Computed values

| Compound | System | Functional | Remark | Result |
|---|---|---|---|---|
| 6-atom Fe nucleus on a Rh(111) substrate | lowest-energy 3D or upright configuration | DFT-PBEsol | - | d_min(Fe-Fe) in the cluster 2.30 Å; minimum distance to surface Rh atoms 2.36 Å; cluster charge by Bader (QTAIM) partitioning 1.53 e; μ_spin(cluster), Hirshfeld 18.6 Bohr magnetons; E_adh (vs. isolated cluster at its as-adsorbed geometry, positive if bound) 14.54 eV |
| 3-atom Fe cluster on TiN(111) capped by 1 ML F occupying the N sites of the following layer | lowest-energy 3D or upright configuration | r2SCAN+rVV10 | an idealized termination | d_min(Fe-Fe) in the cluster 2.19 Å; minimum distance to surface F atoms 2.07 Å; cluster charge by Bader (QTAIM) partitioning 0.90 e; μ_spin(cluster), Hirshfeld 8.9 Bohr magnetons; E_adh (vs. isolated cluster at its as-adsorbed geometry, positive if bound) 0.69 eV |
| a 3-atom Fe cluster on Ir(111) | lowest flat-lying form | r2SCAN+rVV10 | - | d_min(Fe-Fe) in the cluster 2.61 Å; minimum distance to surface Ir atoms 2.45 Å; cluster charge by Bader (QTAIM) partitioning 1.48 e; μ_spin(cluster), Hirshfeld 10.2 Bohr magnetons; E_adh (vs. isolated cluster at its as-adsorbed geometry, positive if bound) 10.02 eV |